Calculated properties

## YNiTeO₆ in P-31c
DFT (r2SCAN) results
cell volume per atom: 12.0 Å^3/atom

## NiMnO₂(OH)₂ in Pm
r2SCAN+U+rVV10 results
E_form: -1.41 eV atom⁻¹

## CuMn2F6 in P2
r2SCAN+U results
E_form: -2.56 eV atom⁻¹

## RbGeICl₂ in Cm
DFT (r2SCAN) results
E_form: -1.28 eV atom⁻¹

## calcium beryllium zirconium nitride (Ca₂Be₂ZrN₄) in P2₁/c
hybrid DFT (HSE06) results
calculated electronic band gap: 2.13 eV

## K₂TeCl₂F₄ in I4/mmm
r2SCAN+rVV10 results
compression modulus: 20 GPa

## lutetium cadmium tin oxide (Lu₂CdSnO₆) in R3
r2SCANh results
E_form: -2.73 eV atom⁻¹

## lanthanum rhodium arsenide (LaRh₂As₂) in P4/nmm, ISPIN = 1
DFT (r2SCAN) results
calculated density: 8.83 g/cm3
cohesive energy: 5.17 eV atom⁻¹
total density of states (TDOS) at EF: 0.62 per eV per atom